First-principles data

rhombohedral CaIn2GeO6 (R3) (ordering with R3 symmetry, 60% of pairs unlike) was studied in r²SCAN, where its enthalpy of formation equals -2.08 eV per atom.
Within MACE-MPA-0 (machine-learned potential), Ag7Al (Fmmm) is found to have an enthalpy of formation of -0.03 eV per atom.
Within PBEsol, LaRuAl (C2/m) is found to have an enthalpy of formation of -0.41 eV per atom.
orthorhombic PbHg3SeTe3 (Pmm2) was studied in HSE06, where its enthalpy of formation equals -0.27 eV per atom.
Within SevenNet-0 (machine-learned potential), monoclinic PtRuGeSi (Pm) (remark: doubtful: it relaxed to a cell whose proportions differ from the given one's by over 8%) is found to have an enthalpy of formation of -0.58 eV per atom.
Ti2TaMoC3 (P-1) (P-1 order with 60% unlike pairs) was studied in PET-MAD-S 1.6 (machine-learned potential), where its enthalpy of formation equals -0.74 eV per atom.
A 2D sheet of Sn2HfS6 was studied in MS0, where its enthalpy of formation equals -0.80 eV per atom.
Within r2SCAN-L, cubic BaMoSe3 (Pm-3m) is found to have an enthalpy of formation of -0.98 eV per atom.
Within revTPSS, ScPtNS (P4/mmm) is found to have an enthalpy of formation of -0.60 eV per atom.
Cs2MoOBr5 (I4mm) was studied in r2SCAN+rVV10 (remark: doubtful: it includes the strain energy of another functional's geometry), where its enthalpy of formation equals -1.75 eV per atom.
Within r2SCAN+rVV10, trigonal Ge2Bi2S5 (P-3m1) (ordering with P-3m1 symmetry, 14% of pairs unlike) is found to have an enthalpy of formation of -0.32 eV per atom.
monoclinic CdSbS2Cl (C2/m) was studied in r²SCAN, where its enthalpy of formation equals -0.75 eV per atom.
tetragonal Mg2NaAlTe4 (I-42m) was studied in WC (remark: doubtful: it includes the strain energy of another functional's geometry), where its enthalpy of formation equals -0.71 eV per atom.
Within r²SCAN, tetragonal TaCu2Al5 (I4/mmm) is found to have an enthalpy of formation of -0.21 eV per atom.
cubic Ru7Co (Fm-3m) was studied in PET-OMat-S (machine-learned potential), where its enthalpy of formation equals 0.16 eV per atom.
Within PBEsol, Mo2VN (P63/mmc) is found to have an enthalpy of formation of -0.09 eV per atom.
tetragonal La4Hf2O (I4/mmm) was studied in r²SCAN, where its enthalpy of formation equals -0.39 eV per atom.
Within PBEsol, orthorhombic TaRu6Al5 (Cmmm) is found to have an enthalpy of formation of -0.67 eV per atom.
Zr3W3Ir2 (Pmm2) was studied in MS-PBEl (remark: doubtful: it includes the strain energy of another functional's geometry), where its enthalpy of formation equals -0.23 eV per atom.
MoNb2Si3Ge3 (C2) was studied in HSE06, where its enthalpy of formation equals -0.42 eV per atom.
rhombohedral TaCoSi (R-3m) was studied in optB86b-vdW (remark: doubtful: it includes the strain energy of another functional's geometry), where its enthalpy of formation equals -0.19 eV per atom.
CaAuAs (P-6m2) was studied in PBEsol+D3(BJ), where its enthalpy of formation equals -0.85 eV per atom.
Within r²SCAN, YAuGa (C2/m) is found to have an enthalpy of formation of -0.90 eV per atom.
Within r²SCAN, BeZnSe2 (Cc) is found to have an enthalpy of formation of -0.87 eV per atom.
triclinic Na4In4As3P (P1) was studied in LDA (remark: doubtful: it includes the strain energy of another functional's geometry), where its enthalpy of formation equals -0.33 eV per atom.
rhombohedral Gd2Rh3Al (R-3m) was studied in r²SCAN, where its enthalpy of formation equals -0.91 eV per atom.
cubic CaNbO3 was studied in RPA@r2SCAN, where its enthalpy of formation equals -2.88 eV per atom.
Within SCAN, tetragonal Nb3Cr2 (P4/mmm) (remark: doubtful: it includes the strain energy of another functional's geometry) is found to have an enthalpy of formation of 0.07 eV per atom.
post-aragonite SrCO3 (Pmmn) was studied in HSE06, where its enthalpy of formation equals -2.28 eV per atom. In the lab, SrCO3 (strontianite, Pnma) shows a formation enthalpy of -1218 kJ/mol (298 K).
Within HSE06, tetragonal FeGaO4 (I4_1md) is found to have an enthalpy of formation of -1.19 eV per atom.
Within PBEsol, rhombohedral Li2PbF6 (lithium hexafluoroplumbate(IV)) (R3) is found to have an enthalpy of formation of -2.40 eV per atom.
trigonal HfNbCSn (P-3m1) was studied in r²SCAN, where its enthalpy of formation equals -0.70 eV per atom.